First-principles data

| Compound | System | Method | Result |
|---|---|---|---|
| aqueous [HfF(OH)2(H2O)4]⁺ | pentagonal bipyramidal, singlet | ωB97M-V/SMD//B3LYP-D4 with no outer waters | WBI of the Hf-F bond 0.66; Hf-OH bond order (Wiberg) 0.82; min. Hf–O(aqua) Wiberg bond order (WBO) 0.31; largest Hf–water Wiberg bond order 0.36 |
| aqueous [HfF(H2O)7]³⁺ | dodecahedral, singlet | ωB97M-V/SMD//B3LYP-D4 with no outer waters | WBI of the Hf-F bond 0.74; min. Hf–O(aqua) Wiberg bond order (WBO) 0.34; largest Hf–water Wiberg bond order 0.42 |